Calculated properties

We ran MS2 on an ordered InP₀.₅As₀.₅(112̄0) slab [No. 166] (3.9 Å film) (remark: doubtful: it includes the strain energy of another functional's geometry) and found that its surface energy is 0.52 J/m2. When C₂HfTa [No. 123] is calculated with rev-vdW-DF2, the density of states within about 0.4 eV of the Fermi level is 0.261 states/eV per atom. When a neutral vacancy on the carbon sublattice (next to 4 Mo and 2 W) in ordered W₀.₅Mo₀.₅C [No. 25] (32-atom cell, from the pure elements) is calculated with DFT (PBEsol), the defect formation energy is 2.51 eV. When a tin atom occupying a silicon lattice site (next to 4 Al, 2 In and 3 Mg) in Al₂InMgSi₂ [No. 31] (1 in 8) is calculated with BLYP, the density of states within about 0.4 eV of the Fermi level is 0.339 states/eV per atom. When a neutral vacancy on the cadmium sublattice in CdMnS₂ [No. 160] (28-atom cell) is calculated with DFT (PBE), the net spin moment of the cell is 33 μB and the largest spin moment on one atom is 4.642 μB. When AsIn₆P₂Sb₃ [No. 157] is calculated with RPBE+D3, the volume is 31.5 Å³/atom. We ran DFT-LDA on a vanadium atom occupying a tungsten lattice site (site 1 of 3) in ordered W₀.₇₅Mo₀.₂₅O₃ [No. 75] (1 in 6) (remark: doubtful: the moment doesn't fit the electron count, so bands are partly filled on this k-mesh) and found that its calculated gap between filled and empty levels is 0.000 eV. We ran PET-OMat-S (machine-learned potential) on a neutral vacancy on the tin sublattice in zinc blende Si₀.₅Sn₀.₅ (32-atom cell, Sn-rich) and found that its defect formation energy is 3.19 eV. When BrCl₂CsPb [No. 31] is calculated with PET-OMAD-S+D3(BJ) (machine-learned potential), the volume is 31.9 Å³/atom. When an iodine atom occupying a selenium lattice site (site 1 of 3) in ordered In₀.₇₅Ga₀.₂₅Se₀.₇₅S₀.₂₅ [No. 156] (1 in 12) is calculated with r2SCAN+D3(BJ) (remark: doubtful), the net spin moment of the cell is 0.333 μB and the largest spin moment on one atom is 0.018 μB. We ran DFT (PBEsol) on a neutral Si-on-Mo antisite in MoSi3C4 [P3m1] (32-atom cell, from the pure elements) and found that its defect formation energy is -0.43 eV. We ran PET-OMAD-S (machine-learned potential) on a 2D sheet of ordered InSb₃Se₃Te₂.₅S₀.₅ and found that its energy of mixing from InSb3Se3Te3 and InSb3Se3S3 as such sheets is 13.14 meV/atom. When a sheet of PbBi2Te4 is calculated with LAK, the mean electron mass is 0.12 m_e. We ran DFT (PBEsol) on a neutral vacancy on the palladium sublattice in pyrite palladium diselenide (24-atom cell) and found that its density of states within about 0.4 eV of the Fermi level is 0.565 states/eV per atom. When Be2MnCo [Fm-3m] is calculated with DFT (PBEsol), the volume is 9.0 Å³/atom. We ran r2SCAN+D4 on an ordered Zn₀.₅Cd₀.₅O(110) slab [No. 123] (4.5 Å film) and found that its electron affinity is 4.29 eV.